Computed values

Compound; Case; Method; Remark; Result
substrate-free ZrO2 film with a thickness of 8 cation layers, cut parallel to the (011) plane of the polar Pca21 crystal; polarization along c, fluorine substituted for oxygen 2:1 on both surfaces, 3 O replaced per surface per 38 Å² cell; r²SCAN+rVV10; "not checked against measurements; includes the effect of the field from its faces' net charge; rough, as the bare film leaves this phase"; reaction energy relative to the bare film per O replaced by 2 F, consuming HF and releasing H2O (negative if favorable) -1.751 eV
a free-standing (011) film of 8 cation layers cut from polar orthorhombic (Pca21) HfO2; polar axis c, with 1 × (O replaced by 2 Cl) on each face per 37 Å² cell; one-shot HSE06 on r²SCAN+rVV10 orbitals and geometries; "not checked against measurements; includes the effect of the field from its faces' net charge; it may have no barrier to the lower form; rough, as the bare film leaves this phase; only metastable"; reaction energy relative to the bare film per O replaced by 2 Cl, consuming HCl and releasing H2O (negative if favorable) -1.345 eV